DFT results

According to optB88-vdW, the (11-20) facet of WC-type MoP (film 4.8 angstroms in thickness) (remark: doubtful) has a near-Fermi-level density of states (DOS, window half-width ≈ 0.2 eV) of 0.412 states/eV per atom. As measured, Ag (Fm-3m) has a vacancy formation energy of 1.1 eV (monovacancy). According to PBE, a neutral Ag vacancy in Ag in Fm-3m (27-atom cell, from the pure elements) has a formation energy of 0.9 eV. At the PBE+D3(BJ) level, In substituting for Mo in WMoS2Se2 in P3m1 (1 in 4) (remark: doubtful: the moment doesn't fit the electron count, so bands are partly filled on this k-mesh) shows a net spin magnetisation per cell of 1.185 μB and a maximum site-projected spin moment of 0.156 μB. According to PBE, ordered NbAs1.5P0.5 in C2/m has a lattice parameter a of 9.287 Å, a cell length b of 3.371 Å, a unit-cell parameter c of 13.78 Å, a mass per unit volume of 6.854 g/cm3, a mean nearest-neighbour (NN) spacing of 2.591 Å and a conventional unit cell angle β of 97.35 °. At the PBE level, HfNbO4 in I41/amd shows a ΔHf of -2.8 eV per atom. At the PBEsol level, a substitutional bismuth impurity at the silicon site (Bi_Si) in WGeSi in I4mm (1 out of 9) shows a near-Fermi-level density of states (DOS, window half-width ≈ 0.4 eV) of 0.227 states/eV per atom. At the PBEsol level, the (11-20) facet of AgHF2 in R-3m (film 3.7 angstroms in thickness) shows a separation of the film's two opposite outermost atomic planes of 1.937 Å and a shortest interatomic distance of 1.145 Å. According to PET-OMat-S (machine-learned potential), Sn substituting for Sb (site 1 of 5) in Ga2Al3Sb5 in Cm (1 in 15) has a ΔE_sub of 0.6 eV. At the PBE+D3 level, a two-dimensional crystal of 4H-SnS2 in P63mc (1L) (remark: doubtful: it includes the strain energy of another functional's geometry) shows a ΔHf of -0.4 eV per atom. According to PBE, ordered Si1.5Ge1.5N4 in Pm has a lattice parameter a of 7.866 Å, a cell length b of 3.014 Å, a unit-cell parameter c of 7.896 Å and a conventional unit cell angle β of 119.7 °. At the r2SCAN+SOC level, a neutral He interstitial in Nb3S4 in P63/m (28-atom cell, S-rich) (remark: doubtful: it includes the strain energy of another functional's geometry) shows a formation energy of 0.0 eV. According to r2SCAN, a (001) surface slab of CuZr2 (~11 Å thick) has a calculated bandgap energy of 0.0 eV. At the PBE level, LaIrSi3 in I4mm shows a near-Fermi-level density of states (DOS, window half-width ≈ 0.4 eV) of 0.324 states/eV per atom. According to PET-OMat-S+D3(BJ) (machine-learned potential), the (11-20) facet of ordered Hf0.5Zr0.5NiSn in R3m (film 4.3 angstroms in thickness) has a surface energy γ of 2.1 J/m^2. At the PBEsol level, a substitutional platinum impurity at the cobalt site (Pt_Co) in B2 CoSi (doped with 6.25% platinum) shows a lattice parameter a of 2.776 Å, a ⟨dNN⟩ (dopant site, 8-fold coordination) of 2.505 Å and a relative variation of the volume per atom of 2.569 %. According to r2SCAN+rVV10, a neutral H interstitial in MoVS2Se2 in P3m1 (24-atom cell) has a near-Fermi-level density of states (DOS, window half-width ≈ 0.4 eV) of 0.136 states/eV per atom, a near-EF spin polarization of -27.99 %, a net spin magnetisation per cell of 2.576 μB and a maximum site-projected spin moment of 0.902 μB. According to r2SCAN, a neutral missing nitrogen atom (v_N) (next to 3 Ga and 3 Sc) in ordered Sc0.5Ga0.5N in Imma (32-atom cell, μi = μi(pure element)) has a formation energy of 2.8 eV. According to PBEsol, the (11-20) facet of NiCuAl in P3m1 (film 4.0 angstroms in thickness) has an electron work function of 4.5 eV. At the rev-vdW-DF2 level, a sheet of SnPtSe4 in P21/m (2 layers) shows a mean nearest-neighbour (NN) spacing of 2.589 Å, a separation of the outermost nuclei along the surface normal of 9.173 Å and a mean interlayer distance of 5.789 Å. At the PET-OMat-S (machine-learned potential) level, a neutral Ge vacancy (site 5 of 6) in SiGe in Cm (36-atom cell, Si-rich) shows a formation energy of 3.1 eV. At the PBE level, a neutral native sulfur interstitial (S_i) in Cd4Hg2S5Te in P1 (24-atom cell, μi = μi(pure element)) shows a formation energy of 1.2 eV. According to LDA, a sheet of Sc3BiS2Se2Te2 has a mean nearest-neighbour (NN) spacing of 2.645 Å, a separation of the outermost nuclei along the surface normal of 6.455 Å, a lattice parameter a of 3.833 Å, a cell length b of 6.804 Å, an average distance between Bi and its 6 nearest neighbours of 2.967 Å and an average distance between Sc and its 6 nearest neighbours of 2.684 Å. At the rev-vdW-DF2 level, a neutral Te-on-Mo antisite in TiMoTe4 in P-6m2 (24-atom cell) shows an average outward displacement of the defect's nearest neighbors of 0.306 Å and a maximum host-atom displacement of 0.700 Å. According to PBEsol, the (100) facet of PdNiGe2 in Pmn21 (film 3.5 angstroms in thickness) has a near-Fermi-level density of states (DOS, window half-width ≈ 0.2 eV) of 0.594 states/eV per atom.